Simulation summary

Crystal  Space group  System  Functional  Remark  Result
Zn$_6$Te$_5$Se  P31m  In replacing Zn (site 3 of 3), doped with 5.56% indium  DFT-HSE06  doubtful: the k-mesh, or the interpolation on it, may be too coarse  theoretical widest gap near the Fermi level 1.430 eV; net spin moment of the cell 1 μB; largest spin moment on one atom 0.192 μB
cubic BAs  F-43m  (110) surface, 15.3 Å film  RPBE  -  electron affinity 4.64 eV
Mn$_2$SbBi(11-20) surface  P-6m2  6.3 Å slab  DFT-PBE  -  density of states within about 0.2 eV of the Fermi level 0.521 states/eV per atom; spin polarisation near the Fermi level -4.38 %; largest spin moment on one atom 3.599 μB
Pd2InSb  -  (100) film, about 8 Å thick (on the ordered crystal's own axes), with Al for the outermost In  DFT-PBE  -  work function 4.59 eV
MnZnS$_2$  -  thin film exposing the (110) face, t$_{film}$ ≈ 7 Å, surface ∥ parent {100}_cubic  DFT-HSE06  -  theoretical band gap 0.00 eV
rock-salt lithium hydride(1 1 0) surface  -  9.8 Å slab  MACE-MPA-0 (machine-learned potential)  -  surface energy 0.92 J/m2
LaRhSi$_3$(1 0 0) surface  I4mm  4.3 Å slab  DFT-PBE  -  surface energy 1.21 J/m2
cubic gallium monoarsenide  -  neutral Ga vacancy, Ga-rich environment, 32 atoms per supercell  MACE-MPA-0+D3(BJ) (machine-learned potential)  -  formation energy 2.25 eV
SrIr$_2$  I4$_1$/amd  biaxially strained by -1% in the (001) plane  DFT-PBE  -  density of states within about 0.4 eV of the Fermi level 1.000 states/eV per atom
tetrataenite (NiFe)  -  (1 1 0) face, 7.0 Å slab  RPBE  doubtful: it includes the strain energy of another functional's geometry  surface energy 2.44 J/m2
In$_5$GaAsP$_2$Sb$_3$  Pm  -  DFT-PBEsol  -  formation energy -0.10 eV/atom
CdAsP  I212121  -  DFT-r2SCAN  -  mean distance from P to its 4 nearest neighbours 2.475 Å
Cu$_2$InGaO$_4$(10-10) surface  P-3m1  8.2 Å slab  DFT-PBEsol  -  mean distance to the nearest neighbour 1.886 Å; distance between the film's outermost nuclei 7.628 Å; shortest distance between two atoms 1.820 Å
Li$_3$InGa(11-20) surface  R3m  6.9 Å slab  RPBE  doubtful  density of states within about 0.2 eV of the Fermi level 0.486 states/eV per atom
HfTiSi$_2$C$_4$  P3m1  Ga replacing Si (site 1 of 2), substituted fraction x = 1/8  DFT-PBE  -  substitution energy 1.95 eV
HfMoN$_2$  P-6m2  Mn replacing Mo, substituted fraction x = 1/9  DFT-PBEsol  -  lattice constant a 2.987 Å; lattice constant c 5.474 Å; mean distance from the doped site to its 6 nearest neighbours 2.241 Å; change in volume per atom 0.074 %